Computed values

Cs2Rb2HFBr2 (P2/m) / DFT-r2SCAN (remark: doubtful: the cell and its end members may not have kept one structure) / mixing enthalpy with respect to P2/m Rb4HFBr2 and P2/m Cs4HFBr2: 15.29 meV atom⁻¹